Simulation summary

Cs2SeO3 (P-3m1) | r²SCAN | E_form -1.59 eV atom⁻¹
La2Sn2O5S2 (I4/mmm) | r²SCAN | E_form -2.33 eV atom⁻¹